Computed values

RbPb2Nb3O10 (P4/mmm); r²SCAN; energy above hull: 12 meV/atom; cohesive energy: 5.86 eV/atom; density: 6.54 g/cm³; formation energy with spin-orbit coupling: -2.435 eV/atom
tetragonal SnIn₃Zn₄Ba₂ (P4̄m2); r²SCAN; unscreened plasma energy of free electrons: 4.75 eV; least unscreened plasma energy over polarisations: 3.42 eV; lowest plasmon: 10.73 eV; plasmonic quality −ε1/ε2 at 633 nm: 0.17; sunlight absorbed by an opaque piece: 38 %; daylight through a 10 nm film: 25 %
cubic Y₂SrO₄ (Fd3̄m); r²SCAN; mean electron mass: 0.48 electron masses
Sc3RuRh2Ga3 (P-62m); r²SCAN (remark: metallic, and in good metals electrons carry most of the heat); electronic thermal conductivity by Wiedemann Franz at 300 K: 11 W/(m K); bulk over shear modulus: 4.06; longitudinal sound speed: 4.86 km/s; transverse sound speed: 2.09 km/s; mean sound speed: 2.36 km/s; Debye temperature: 276 K; minimum lattice thermal conductivity: 0.78 W/(m K)
CuCdPu2O8 (Cmmm); r²SCAN+U; energy of formation: -2.0 eV per atom
Sr2NiCu6Zn (C2/m); r²SCAN; resistivity times mean free path along worst axis: 26.3 ×10⁻¹⁶ Ω m²
rhombohedral Sc₂PS (R3̄m); r²SCAN; plasma frequency: 5.02 eV; rms Fermi velocity: 6.95 ×10⁵ m/s; resistivity times mean free path: 14.0 ×10⁻¹⁶ Ω m²; lowest plasma frequency: 4.65 eV; highest plasma frequency: 5.20 eV; resistivity times mean free path along best axis: 13.3 ×10⁻¹⁶ Ω m²
triclinic C₁₈H₂₂N₄O₆ (P1̄); r²SCAN+rVV10; volume: 9 Å³ per atom
Fr3InGa8 (I-4m2); r²SCAN; theoretical least direct gap: 0.52 eV; theoretical band gap with spin-orbit coupling: 0.33 eV; theoretical least direct gap with spin-orbit coupling: 0.52 eV
La4InGe2 (I-42d); r²SCAN; resistivity times mean free path along worst axis: 43.1 ×10⁻¹⁶ Ω m²
monoclinic CeSbOS₂ (P2₁/m); r²SCAN+rVV10; electrons per atom (filled shells, Ce 5d): 1.3; band centre from the Fermi level (filled shells, Ce 5d): -4.59 eV; electrons per atom (filled shells, Ce 4f): 1.1; band centre from the Fermi level (filled shells, Ce 4f): -0.84 eV; electrons per atom (filled shells, Sb 5s): 1.8; band centre from the Fermi level (filled shells, Sb 5s): -9.63 eV
monoclinic K₃PuB₂O₆ (C2/m); r²SCAN shifted to the HSE06 gap; onset of direct absorption at 1 per μm: 3.26 eV; theoretical onset above band gap: 0.28 eV; onset of direct absorption at 10 per μm: 5.42 eV; direct absorption at 589 nm: 0.00 per μm; efficiency of an ideal solar cell 0.5 μm thick by direct absorption: 2.6 %